Computed values

We ran HSE06 + spin-orbit coupling on CB electrons in BaAl₂Si₃O₄N₄ (No. 36) and found that its Seebeck coefficient S at T = 900 K and doping concentration 1e+18 cm⁻³ is -565 μV/K, its Seebeck coefficient S at T = 900 K and doping concentration 1e+19 cm⁻³ is -368 μV/K, its Seebeck coefficient S at T = 900 K and doping concentration 1e+20 cm⁻³ is -182 μV/K and its Seebeck coefficient S at T = 900 K and doping concentration 1e+21 cm⁻³ is -51 μV/K.
When LaPd₂Ga₃ (No. 191) is calculated with DFT-r2SCAN, the temperature coefficient of resistivity at room temperature is 0.35 % per K, the 77 K resistivity is 3.7 micro-ohm cm, the electrical resistivity ρ at room temperature of a 8 nm wire oriented along the most favourable of the three axes is 29 micro-ohm cm, the 300 K current-weighted mean free path of conduction electrons is 7.6 nm, the τ_Drude (300 K) is 7.9 fs and the electron thermal conductivity ke at room temperature (WF law) is 39 W/(m K).